A Xe atom (no bond to the surface) of reacted XeF2 (split into Xe (with no bond to the surface) and 2 × F (on Mo)) on Mo(110) surface with a 1/2 ML (2×1) oxygen overlayer in threefold sites (adsorbate coverage of 0.89 per nm²) was studied in PBEsol ΔSCF on r2SCAN+rVV10 geometries (remark: its lab check passed, but had no case like this; other products may be lower), where its Xe 3d5/2 core-level binding energy (CLBE, Fermi-level reference, aligned to one measured peak) equals 669.79 eV.

Within CCSD(T)//ωB97X-D3(BJ), gaseous AsH (name: arsenic monohydride) (remark: not checked against measurements) is found to have an ionisation energy (vertical) of 9.55 eV, a VEA of 1.01 eV, an adiabatic electron affinity of 1.02 eV and an anion vertical detachment energy of 1.01 eV.

Within rev-vdW-DF2, the reaction SiCl2CH2CHCH2* → SiClCH2CHCH2* + Cl* on Si-terminated PtSi(011) (axes b < a < c) is found to have a d_TS(Si-Cl), breaking bond of 2.99 Å, an absolute value of the transition-state imaginary frequency, frozen slab of 72 1/cm, a net charge on the adsorbate at the saddle point (Bader partitioning) of -1.25 e and a ZPE(TS) − ZPE(reactant state) of -0.02 eV.

a single Mo adatom on Ru(0001) with Sb in a quarter of its top layer was studied in PBEsol (remark: the added element's arrangement is assumed), where its nearest-neighbor Ru distance at the saddle point of the minimum-barrier hop equals 2.16 Å, its height above the topmost atom of the clean surface at the saddle point of the lowest-barrier hop equals 1.29 Å, its atoms-in-molecules (AIM) charge at the saddle point of the minimum-barrier hop equals 0.42 e and its adatom spin moment magnitude (Hirshfeld) at the lowest-barrier hopping saddle point equals 0.00 μ_B.

Within r2SCAN+rVV10, a parallel bilayer of PtSe2 on ZrS2 midway between AbC AbC and AbC BcA stacking (stacking sequence read from the bottom up, capital letters denote anions, lattice-matched by strain) (remark: not checked against measurements) is found to have a ΔE_stack vs. AbC AbC of 24.25 meV per unit cell, a van der Waals gap (distance between facing atomic planes) of 3.179 Å and an electrostatic potential jump from the vacuum below to the vacuum above of 57.1 mV.

the reactant complex (RC) for the insertion reaction SiH2I2 + SiH2 → SiH2ISiH2I in the gas phase (multiplicity: singlet) was studied in PW6B95-D3(BJ)//ωB97X-D3(BJ) (remark: not checked against measurements), where its enthalpy change from the free reactants at 298 K equals -92.6 kJ/mol.

the product complex of the gas-phase oxygen transfer RuOF4 + CO → RuF4 + CO2 (multiplicity: singlet) was studied in PW6B95-D3(BJ)//ωB97X-D3(BJ) (remark: not checked against measurements), where its enthalpy change from the free reactants at 298 K equals -211.5 kJ/mol.

Within r2SCAN+rVV10, a surface O atom (bonded to H and Al, and to Al of the adsorbate; donating 2 H bonds to O; 0.2 Å above the adsorbate-free surface's top heavy atom) beside the adsorbed product of the step O-SiMe3* + AlMe3 → O-AlMe2* + SiMe4 (earlier: SiMe3(NMe2) binds at O-H and loses NMe2 as HNMe2) on hydroxylated α-Al2O3(0001), with 15.3 bridging OH per nm² (coverage 0.73 per nm²) (remark: the product may have lower forms) is found to have a length of the O–H bond of 0.99 Å, a length of the O–Al bond of 1.88 Å, a bond length between surface O and adsorbate Al of 1.89 Å and a shortest H···O distance as hydrogen-bond donor of 1.83 Å.

Within PBEsol, tetragonal (P42/nmc) Hf0.5Zr0.5O2 with Ga on 12.5% of the cation sites and compensating vacancies on 3.12% of the O sites (clamped to the polar phase's (001) plane at +2% biaxial strain, in its own lowest orientation, one quasi-random Hf14Zr14Ga4O62 cell) (remark: the same calculation in r2SCAN+rVV10 missed its lab check; the tetragonal cell is distorted, and is tetragonal only on average) is found to have a mean static dielectric constant at fixed strain of 28.4, a static κ normal to the film at fixed strain, in-plane fourfold axis of 29.5, a lowest principal static dielectric constant at constant strain of 20.1, a median principal value of the static relative permittivity tensor, constant strain of 28.7 and a maximum principal value of the clamped static dielectric tensor (constant strain) of 36.5.

The Hf_Si–Mg_Si center in β-Si3N4 (space group P63/m, no. 176) (charge 0, C1 symmetry, local vibrational mode: the highest of 4, mostly of atoms other than the defect's Mg) was studied in r2SCAN, where its harmonic vibrational frequency equals 1206 1/cm and its harmonic wavenumber after ¹⁴N → ¹⁵N isotope substitution at an N site 1.90 Å from the defect Mg atom equals 1181 1/cm.

Within r2SCAN, a Zn atom (bonded to 4 O; 3.89 Å from the defect) at an O vacancy holding one H (charge +1; as H on metal; the missing O was bonded to 2 In, 1 Ga and 1 Zn; nearest metals Ga at 1.8 Å, In at 2.2 Å, In at 2.3 Å, Zn at 2.4 Å and In at 3.6 Å) in a-InGaZnO4 model prepared by cooling at 270 K/ps (remark: not checked against measurements; a learned potential made the glass; without the cell's charged background, about 0.2 eV higher per unit of positive charge; with the core hole its sign may differ) is found to have an initial-state ΔBE(Zn 1s) vs. the Zn mean in the defect-free film of 0.07 eV and a Zn 1s binding energy shift in the initial-state approximation, relative to the same atom without the defect of 0.30 eV.

Within LDA + Landauer transport, the fcc Cu Σ11 (113)[1-10] symmetric tilt GB with Mo at the boundary (substitutional (Cu replaced), solute loading 3.14 atoms per nm²) (remark: the same calculation in r2SCAN missed its lab check on pure metals' clean boundaries; what a magnetic solute adds depends strongly on the functional; the functionals differ on the solute's moment; may not be converged; its magnetic state is unsure) is found to have a spin-up channel area-specific resistance of 1.91 fΩ m² and a spin-down resistance-area product of 1.91 fΩ m².